Calculated properties

Ni3Sn-type Ti$_{3}$In, Pd atom occupying an In lattice site, 1 of 6 replaced | LDA | average DOS within approximately ±0.4 eV of the Fermi level: 1.391 states/eV per atom
TiCo4Pt (space group F-43m), neutral Co vacancy, 24-atom cell | LDA | average DOS within approximately ±0.4 eV of the Fermi level: 1.375 states/eV per atom | spin polarization near the Fermi level: -56.04 % | net spin magnetization integrated over the cell: 20.01 Bohr magnetons | largest local magnetic moment (spin contribution): 1.412 Bohr magnetons
HfCo$_{2}$NiSi$_{5}$ (space group P3m1), Ga atom occupying a Si lattice site (site 5 of 5), 1 of 20 replaced | r2SCAN+rVV10 | average DOS within approximately ±0.4 eV of the Fermi level: 0.373 states/eV per atom
ordered Ba$_{1.5}$Sr$_{1.5}$Sn$_{0.5}$Ge$_{1.5}$Pb (space group C2) | r2SCAN+rVV10+SOC | average DOS within approximately ±0.4 eV of the Fermi level: 0.373 states/eV per atom
Y$_{4}$InSe$_{3}$ (space group I4/mmm), neutral In vacancy, 32 atoms/cell | HSE | average DOS within approximately ±0.4 eV of the Fermi level: 0.321 states/eV per atom
Au4Ga3Sn3 (space group P3m1), Cd substituting for Ga (site 1 of 3), 8.33% Cd | GGA-PBEsol | average DOS within approximately ±0.4 eV of the Fermi level: 0.357 states/eV per atom
Ba$_{4}$Ni (space group Fdd2), neutral Ba vacancy (13-fold site), 30 atoms/cell | GGA-PBEsol | average DOS within approximately ±0.4 eV of the Fermi level: 1.007 states/eV per atom
RuIrO$_{4}$ (space group Cmmm), Cl atom occupying an O lattice site (next to 2 Ir and 1 Ru), 1 of 16 replaced | r²SCAN | average DOS within approximately ±0.4 eV of the Fermi level: 0.489 states/eV per atom
ordered MoGe$_{0.75}$Si$_{1.25}$ (space group P4mm), neutral Si vacancy (site 2 of 5), 48 atoms/cell | HSE | average DOS within approximately ±0.4 eV of the Fermi level: 0.218 states/eV per atom
Ti$_{8}$Ru$_{3}$Pd (space group P4/mmm) | GGA-PBEsol | average DOS within approximately ±0.4 eV of the Fermi level: 0.909 states/eV per atom
Zr$_{3}$Ta$_{2}$AlC$_{2}$ (space group P3m1), neutral Zr vacancy (site 2 of 3), 32 atoms/cell | rev-vdW-DF2 | average DOS within approximately ±0.4 eV of the Fermi level: 0.709 states/eV per atom
Fe$_{9}$ReGe$_{8}$ (space group Cmmm), two solute atoms near each other | GGA-PBEsol | average DOS within approximately ±0.4 eV of the Fermi level: 0.801 states/eV per atom | spin polarization near the Fermi level: -49.41 % | net spin magnetization integrated over the cell: 22.46 Bohr magnetons | largest local magnetic moment (spin contribution): 1.541 Bohr magnetons | pair binding energy (negative = bound): -1.296 eV